Calculated properties

Calculations on the reaction Al(N(CH3)2)F2* → Al(N(CH3)2)F* + F* on Al-terminated Ni2Al3(10-11) with rev-vdW-DF2 yield a Al-F distance in the transition state (breaking bond) of 3.19 Å, a magnitude of the transition state's imaginary frequency (rigid slab) of 42 cm-1, a net Bader charge on the adsorbate in the transition state of -1.60 e and a zero-point correction to the forward barrier of -0.02 eV.

Calculations on the formation of Al(CH3CH(CH2)CH3)* and F* from Al(CH3CH(CH2)CH3)F* on the RuAl(110) surface terminated by aluminum and ruthenium with rev-vdW-DF2 yield a Al-F distance in the transition state (breaking bond) of 2.77 Å, a magnitude of the transition state's imaginary frequency (rigid slab) of 75 cm-1, a net Bader charge on the adsorbate in the transition state of 0.23 e and a zero-point correction to the forward barrier of -0.01 eV.